{"formula": "an O vacancy with added 2 F near the interface of amorphous SiO2 on amorphous InGaZnO4", "case": "3.1 Å into the amorphous InGaZnO4 from interface 2", "xc": "r²SCAN", "remark": "one site in one model; not checked against measurements", "interstitial-F binding energy (positive if bound) relative to 2 separate F_i 5.1 Å into amorphous InGaZnO4, Fermi energy at the a-InGaZnO4 CBM [eV]": 2.85}